r2SCAN with semicore states predicts that an O atom (bonded to 3 In and 1 Zn at 2.00 to 2.35 Å) in amorphous InGaZnO4 (sample 2, generated by quenching, no defect introduced) (remark: such values missed their lab check; a learned potential made the glass) has a C_Q(¹⁷O) of -1.74 MHz.